Simulation summary

Task: estimate the hybrid DFT (HSE06) result for a configurationally random alloy of Sr3Si0.75Ge0.25O (Pnma).
Answer: calculated E_gap with SO coupling 0.67 eV, calculated band-gap bowing 0.07 eV and SOC-corrected bandgap bowing parameter 0.12 eV